Task: estimate the rVV10 result for Si replacing Ga in ordered In0.75Ga0.25Se0.75S0.25 in P3m1, #156 (1 in every 4 substituted) (remark: doubtful).
Answer: net μ_spin per cell 0.187 μB and largest atomic spin magnetic moment 0.019 μB

Q: What does PBE give for a neutral N interstitial in ScIn3Al2N6 in Cm (36-atom cell)?
A: The net μ_spin per cell is 1 μB and the largest atomic spin magnetic moment is 0.650 μB.

Task: estimate the PBE result for Pb replacing Na (5-fold site) in NaBiTeSe in P3m1, #156 (1 in every 8 substituted) (remark: doubtful).
Answer: net μ_spin per cell 0.076 μB and largest atomic spin magnetic moment 0.009 μB

Task: estimate the PBEsol+D3(BJ) result for a neutral As vacancy (site 2 of 3) in ordered AlAs0.5P0.5 in P3m1, #156 (calculated in a cell of 48 atoms) (remark: doubtful: the moment doesn't fit the electron count, so bands are partly filled on this k-mesh).
Answer: net μ_spin per cell 0.771 μB and largest atomic spin magnetic moment 0.050 μB

Q: What does PBEsol give for Y replacing Sr in SrC2N2S2 in C2/c, #15 (1 in every 4 substituted) (remark: doubtful)?
A: The net μ_spin per cell is 0.500 μB and the largest atomic spin magnetic moment is 0.090 μB.

Q: What does r2SCAN give for a neutral In vacancy (site 2 of 2) in ScIn2AlO6 in R3, #146 (calculated in a cell of 40 atoms)?
A: The net μ_spin per cell is 3 μB and the largest atomic spin magnetic moment is 0.479 μB.

Q: What does LDA give for substitutional P in elemental silicon (1 in every 54 substituted) (remark: doubtful)?
A: The net μ_spin per cell is 0.000 μB and the largest atomic spin magnetic moment is 0.000 μB.

Task: estimate the PBE+D3(BJ) result for Bi replacing Se in ordered MoS1.5Se0.5 in P-3m1, #164 (1 in every 6 substituted) (remark: doubtful).
Answer: net μ_spin per cell 0.263 μB and largest atomic spin magnetic moment 0.037 μB

Task: estimate the r2SCAN result for a neutral Zn vacancy in ordered Cd0.75Zn0.25S0.5Se0.5 in P1, #1 (calculated in a cell of 32 atoms) (remark: doubtful: the moment doesn't fit the electron count, so bands are partly filled on this k-mesh).
Answer: net μ_spin per cell 1.115 μB and largest atomic spin magnetic moment 0.154 μB

Q: What does PBE give for Bi replacing Te in wurtzite magnesium telluride in P63mc, #186 (biaxial ε∥ = -0.5% on (0001), doping level 1/18)?
A: The net μ_spin per cell is 0.998 μB and the largest atomic spin magnetic moment is 0.283 μB.

Task: estimate the PBEsol result for Nb replacing W in α-tungstic oxide in P4/ncc, #130 (1 in every 8 substituted) (remark: doubtful).
Answer: net μ_spin per cell 0.496 μB and largest atomic spin magnetic moment 0.048 μB

Task: estimate the HSE06 result for Fe replacing Ni in SrNiO2 in Cmcm, #63 (doped with 12.5% iron).
Answer: net μ_spin per cell 4 μB and largest atomic spin magnetic moment 3.192 μB

Task: estimate the LDA result for neutral antisite Co on the Cu sublattice in copper cobalt sulfide in I41/amd, #141 (calculated in a cell of 28 atoms) (remark: doubtful).
Answer: net μ_spin per cell 0.000 μB and largest atomic spin magnetic moment 0.000 μB

Q: What does PBEsol give for N substituting for O in ferroelectric LiTaO3 in R3c (16.7% N)?
A: The net μ_spin per cell is 1 μB and the largest atomic spin magnetic moment is 0.508 μB.

Q: What does PBE+D3(BJ) give for Bi replacing Sn in ordered Sn0.5Si0.5O2 in Cmmm, #65 (1 in every 4 substituted) (remark: doubtful)?
A: The net μ_spin per cell is 0.253 μB and the largest atomic spin magnetic moment is 0.055 μB.

Q: What does vdW-DF-cx give for Bi replacing Se (site 2 of 4) in ordered W0.5Mo0.5Se2 in P-3m1, #164 (1 in every 24 substituted) (remark: doubtful)?
A: The net μ_spin per cell is 0.499 μB and the largest atomic spin magnetic moment is 0.118 μB.

Q: What does PBE give for Hg replacing Ga in ordered Ga0.25Al0.75Sb in R3m, #160 (1 in every 4 substituted) (remark: doubtful)?
A: The net μ_spin per cell is 0.469 μB and the largest atomic spin magnetic moment is 0.045 μB.

Q: What does SCAN give for Ga replacing Zn (site 2 of 3) in 9R-zinc(II) sulfide (doped with 8.33% gallium) (remark: doubtful: the moment doesn't fit the electron count, so bands are partly filled on this k-mesh)?
A: The net μ_spin per cell is 0.732 μB and the largest atomic spin magnetic moment is 0.253 μB.

Task: estimate the PBEsol result for a neutral Ga vacancy (site 2 of 2) in ordered Ga0.5Al0.5P in P1, #1 (calculated in a cell of 32 atoms) (remark: doubtful).
Answer: net μ_spin per cell 1.009 μB

Task: estimate the PBE result for Ag replacing Si (site 2 of 4) in silicon(IV) oxide in P1, #1 (1 in every 8 substituted).
Answer: net μ_spin per cell 1 μB and largest atomic spin magnetic moment 0.150 μB

Task: estimate the r2SCAN result for a neutral Hg vacancy (site 2 of 2) in CdHgZnS3 in P3m1 (36-atom cell) (remark: doubtful: the moment doesn't fit the electron count, so bands are partly filled on this k-mesh).
Answer: net μ_spin per cell 0.889 μB and largest atomic spin magnetic moment 0.127 μB

Q: What does mBJ give for a neutral S vacancy in O3-type NaCrS2 in R-3m (28-atom cell)?
A: The net μ_spin per cell is 21 μB and the largest atomic spin magnetic moment is 2.846 μB.

Task: estimate the PBEsol+D3(BJ) result for a neutral P vacancy (site 3 of 3) in ordered Ga0.25Al0.75P0.75As0.25 in Pmm2, #25 (calculated in a cell of 32 atoms) (remark: doubtful).
Answer: net μ_spin per cell 0.334 μB and largest atomic spin magnetic moment 0.032 μB

Task: estimate the PBEsol result for neutral antisite Bi on the Mn sublattice (next to 4 Cl and 2 S) in MnBiS2Cl in C2/m, #12 (calculated in a cell of 30 atoms).
Answer: net μ_spin per cell 24 μB and largest atomic spin magnetic moment 4.198 μB